compound  symmetry  method  range-separation parameter [Å⁻¹]
orthorhombic HfCs2O3  Cmcm, No. 63  a fit to the RPA's screening (on r²SCAN's bands)  1.32
monoclinic HgAg2Se2  P21/c, No. 14  a fit to the RPA's screening (on r²SCAN's bands)  1.27
Mg14CdZnO16  P4/mmm  a fit to the RPA's screening (on r²SCAN's bands)  1.45
orthorhombic ZnMgSe2  Pmn21, No. 31  a fit to the RPA's screening (on r²SCAN's bands)  1.18
monoclinic In7BiSi8O28  C2, No. 5  a fit to the RPA's screening (on r²SCAN's bands)  1.39
monoclinic La3SbS6  P21, No. 4  a fit to the RPA's screening (on r²SCAN's bands)  1.24
tetragonal Zn2SeS  I-42d, No. 122  a fit to the RPA's screening (on r²SCAN's bands)  1.25
LaHfSbO6  P312  a fit to the RPA's screening (on r²SCAN's bands)  1.41